Task: estimate the HSEsol result for a (110) film of GaCoGe (about 10 Å thick (on the ordered crystal's own axes)).
Answer: computed band gap 0.0 eV

Task: estimate the DFT (PBEsol) result for a GaPdSc(11-20) slab [P-6m2] (8.7 Å film).
Answer: density of states within about 0.2 eV of the Fermi level 0.747 states/eV per atom

Task: estimate the DFT (PBEsol) result for AlFeCrW [F-43m].
Answer: formation energy -0.1 eV per atom

Q: What does DFT (PBEsol) give for a neutral vacant Mn site in Rh2MnMg [P4/mmm] (32-atom cell)?
A: The density of states within about 0.4 eV of the Fermi level is 0.698 states/eV per atom, the spin polarisation near the Fermi level is 3.97 %, the net spin moment of the cell is 4.076 μB and the largest spin moment on one atom is 3.420 μB.

Q: What does vdW-DF-cx give for a neutral native Al interstitial in Al3NiIr2Y3 [P31m] (27-atom cell)?
A: The density of states within about 0.4 eV of the Fermi level is 0.551 states/eV per atom.

Task: estimate the hybrid DFT (HSE06) result for a Ga4AgCa(110) slab [C2/m] (5.1 Å film).
Answer: work function 3.6 eV

Q: What does DFT (LDA) give for FeCsS2O8 [P-3] (remark: not the ground state)?
A: The computed widest gap near the Fermi level is 1.153 eV and the computed gap between filled and empty levels is 1.153 eV.

Q: What does DFT (r2SCAN) give for B on the C site in Hf4GeC2P [P-6m2] (1 in 8)?
A: The substitution energy is 0.9 eV.

Task: estimate the PBE0-1/3 result for a neutral Se-on-Nb antisite in Na3NbS2Se2 [Fmm2] (32-atom cell).
Answer: computed gap between filled and empty levels 2.283 eV, net spin moment of the cell 1 μB and largest spin moment on one atom 0.307 μB

Q: What does DFT (r2SCAN) give for Al9CuAgPt [P4mm]?
A: The lattice constant a is 2.813 Å and the lattice constant c is 23.33 Å.

Task: estimate the TASK result for HfSc3O6 [P21/m].
Answer: computed band gap 0.0 eV

Task: estimate the TM result for FeMnS2 [P-4m2] (remark: doubtful).
Answer: magnetic moment 0.2 μB per atom